DFT results

We ran DFT (r2SCAN) on Mn2FeNi (space group Pmm2) (under 6 GPa) and found that its density of states within about 0.2 eV of the Fermi energy is 1.030 states/eV per atom and its average v_F is 2.347 10⁵ m/s.